CdGa4Sb4S in Cm was studied in r²SCAN+rVV10, where its dn_avg/dP equals -40.61 10⁻³ per GPa, its maximum stress-optic coefficient equals 31.4 per TPa, its maximum acousto-optic figure of merit M_2 for longitudinal waves equals 140.93 10⁻¹⁵ s³/kg and its maximum Brillouin figure of merit n⁷p²/(ρv) equals 4462.8 10⁻⁹ m² s/kg.